Calculated properties

Formula	Symmetry	Case	Functional	Remark	Result
parallel bilayer of GaSe-type AlTe on InSe sliding from AbbA BccB to AbbA CaaC stacking	-	sites lettered from the bottom, anions in capitals, strained to a common lattice	DFT (LDA)	not checked against measurements; the LDA lacks long-range dispersion	interlayer binding energy (in AbbA BccB stacking) 10.11 meV/Å²
polar o-HfO2 co-doped on the cation sublattice with Lu (6.25%) and Nb (6.25%)	-	stress-free, one quasi-random Hf28Lu2Nb2O64 cell, uniform polarization reversal through the tetragonal structure	DFT-r2SCAN	the same calculation in r2SCAN+rVV10 missed its lab check; real films switch at far lower fields	intrinsic coercive field from the path's steepest slope (forward) 17.8 MV/cm; intrinsic coercive field from the path's steepest slope (backward) 16.6 MV/cm
α-cristobalite SiO2(101) surface with 4.9 single silanol groups per nm²	-	band of the antisymmetric Mo-Cl stretch of Cl bonded to Mo (one mode per cell) at the reacting site after the step O-MoCl4* + H2O + H2O → O-MoCl3(OH)* + HCl + H2O (earlier: MoCl5 binds at O-H and loses Cl as HCl), 1.6 nm² cell	DFT-PBEsol	the product may have lower forms	mean length of the stretching bonds 2.293 Å
single oxygen vacancy with an added NH unit near the amorphous HfO2/amorphous In2O3 heterointerface	-	0.6 Å into the amorphous In2O3 from interface 1	DFT-r2SCAN	one site in one model; the glass itself may hold the carrier; the passivant doesn't stay bonded at the defect; includes a wider rearrangement of the stack; the same calculation in HSE06 missed its lab check	transition level above valence band of amorphous In2O3 (+4/+2) 0.56 eV
gas-phase dissociative ionization e⁻ + Ir(EtCp)(C2H4) → Ir(EtCp)⁺ + C2H4 + 2 e⁻	-	-	r2SCAN-D4//ωB97X-D3(BJ)	not checked against measurements	thermochemical threshold energy at 0 K 9.43 eV
bond scission of adsorbed CH3NH2 that gives CH2NH2* and H* on ruthenium (0001)	-	-	optB88-vdW//rev-vdW-DF2	the same calculation in rev-vdW-DF2 missed its lab check	activation barrier from the adsorbed reactant 0.82 eV; energy of the transition state relative to the gas-phase reactant -0.56 eV
MoF6* → MoF5* + F* on Mo(321) precovered with 10.8 H/nm²	-	1.11 nm² cell	harmonic transition-state theory on r2SCAN+rVV10//rev-vdW-DF2	the same calculation in rev-vdW-DF2 missed its lab check on clean surfaces' barriers; may be too fast, as any rise to the separated fragments isn't counted; further bonds break past the saddle	log10 of the reaction probability per collision from the gas (300 °C, if the layer doesn't block it) 0.0
orthorhombic ZrSi2	Cmcm	migration of a lattice Zr atom into a neighboring V_Zr site, 3.64 Å jump with fractional vector 0, -0.21, -0.5	LAK + a wind-force scattering model	the same calculation in r2SCAN missed its lab check; another atom leaves its site on the way; its sign is often wrong in transition metals	electron-wind coefficient K, the wind's effective charge times the resistivity (negative if pushed along the electron flow) (current along the jump) 145 μΩ cm
gas-phase EI fragmentation pathway SiF2Cl + e⁻ → SiF2 + Cl⁺ + 2e⁻	-	-	CCSD(T)//ωB97X-D3(BJ)	not checked against measurements	thermochemical threshold energy at 0 K 15.48 eV
a-WO3 surface (4.1 OH nm⁻²) representing the native oxide of tungsten	-	reaction O-H* + Ru(dmpd)2 → O-Ru(dmpd)* + Hdmpd (Ru(dmpd)2 = bis(2,4-dimethylpentadienyl)ruthenium), 1.46 nm² cell, gas at 10 Pa	transition-state theory on r2SCAN+rVV10	not checked against measurements; one patch of a glass that a learned potential made	Arrhenius activation energy of desorption of the gaseous product (250 °C) 0.99 eV; log10 of the prefactor of desorption of the gaseous product in s⁻¹ (250 °C) 19.9; log10 of the rate constant of desorption of the gaseous product in s⁻¹ (250 °C) 10.4
hydrogenated amorphous silicon, with 10% H (modelled as H12Si108)	-	one CH4 molecule, at one cell's bottleneck, in a ring of 11 Si atoms, centred 2.05 Å from the nearest atom of the undisturbed glass, closest contact H to Si 1.78 Å, at the transition state	r2SCAN+rVV10	a learned potential made the glass; bonds of the glass change; a lower path may be missing	Bader charge of the molecule -0.24 e; longest bond length in the molecule 1.109 Å; largest displacement of an atom of the glass 1.48 Å; strain energy of the glass 1.58 eV; strain energy that stays once the gas is removed 0.23 eV
a-InGaZnO4 (low density, 5.24 g/cc)	-	In atom (with a share of the trapped electrons; neighbours O at 2.11, 2.20 and 2.37 Å; nearest metal Zn at 2.81 Å; 2.67 Å from the defect) at an O vacancy holding one H (charge -1; as H on metal; the missing O was bonded to 1 In, 1 Ga and 1 Zn; nearest metals Zn at 1.6 Å, Ga at 2.1 Å, In at 2.7 Å, In at 3.6 Å and In at 3.7 Å)	DFT-r2SCAN	not checked against measurements; a learned potential made the glass; metals trap two of the electrons, and in HSE06 such forms are almost never as stable as charge +1; includes a lasting rearrangement of the glass; without the cell's charged background, about 0.2 eV higher per unit of positive charge; with the core hole its sign may differ	initial-state In 1s binding-energy shift (relative to its element's mean in the defect-free film) 0.33 eV; initial-state In 1s binding-energy shift (relative to the same atom without the defect) 0.28 eV